Crystal	Symmetry	Method	Remark	Mixing energy relative to H4NF and H4PF in the P-43m structure [meV atom⁻¹]
H8PNF2	F-43m	r²SCANh	doubtful: it includes the strain energy of another functional's geometry	32.03